First-principles data

crystal	symmetry	system	theory	remark	result
V2AlN	P63/mmc	(11-20) surface, 4.3 Å film	r2SCAN	-	density of states within about 0.2 eV of the Fermi energy 0.524 states/eV per atom
Co4IrZr	F-43m	-	WC	-	density of states within about 0.4 eV of the Fermi energy 1.322 states/eV per atom; degree of spin polarisation around E_F -58.12 %; maximum spin magnetic moment on a single atom 1.496 μB
AlCoNiYZr	Pmm2	-	r2SCAN	-	formation enthalpy -0.4 eV/atom
FeRh2Al8	-	(001) film, about 11 Å thick (on the ordered crystal's own axes)	HISS	not the ground state; doubtful	WF 4.6 eV
ordered PdIn0.75Al0.25	P4/mmm	point defect Pd_In^{×} (next to 1 Al, 5 In and 8 Pd), 32-atom cell	r2SCAN	-	average nearest-neighbor outward relaxation at the defect site -0.008 Å; maximum change in position of a host atom 0.146 Å
AlMo8Ni3Rh4	I4/mmm	-	r2SCAN	-	volumetric mass density 10.24 g/cc; average nearest-neighbor distance 2.672 Å; unit-cell edge length a 5.400 Å; lattice constant c 15.37 Å; Al–neighbour distance averaged over the 12 closest atoms 2.698 Å; Ni–neighbour distance averaged over the 12 closest atoms 2.680 Å
(110)-oriented Cl2IRbSn surface	P-1	18.4 Å film	HSE06	-	surface energy γ 0.1 J/m^2
ordered Ge0.4Si0.6	I-4m2	point defect Si_i^{×}, 30-atom cell, Ge-rich	AM05	doubtful: it includes the strain energy of another functional's geometry	energy of formation 3.1 eV
Se4Ti3	P6_3/m	-	r2SCAN	-	density of states within about 0.4 eV of the Fermi energy 0.595 states/eV per atom
Cu5Sb	C2/m	-	HSE06	doubtful: it includes the strain energy of another functional's geometry	formation enthalpy 0.0 eV/atom
S2Se2SnZn2	P2	-	HSEsol	-	lowest photon energy hν with α ≥ 10 μm⁻¹ 3.018 eV; 589 nm reflectivity 21.38 %; optical constant n at 589 nm 2.713; Im(ñ) at 589 nm 0.132; optical constant n at 193 nm 2.410; Im(ñ) at 193 nm 1.902
OY3	R-3c	point defect P_O, 1 in 8	PBEsol	-	energy of substitution 3.5 eV
TaNbSn	I4mm	(100) surface, 3.5 Å film	HSE06	-	WF 3.7 eV
chalcopyrite silver indium ditelluride	-	point defect Mn_Ag, 1 in 8	LDA	doubtful: the moment doesn't fit the electron count, so bands are partly filled on this k-mesh	total spin magnetic moment of the cell 4.221 μB; maximum spin magnetic moment on a single atom 4.450 μB
Cl2CoO8	R-3	-	rVV10	-	minimum optical phonon frequency ω_min at the Γ point (imaginary modes negative) 103.7 cm-1
Ca3Mg6SbP2As3	P31m	-	r2SCAN	-	harmonic average of the effective mass of holes over crystal directions 0.320 m₀; formation energy referenced to the P3m1 phases of CaMg2PAs and CaMg2SbAs 5.315 meV per atom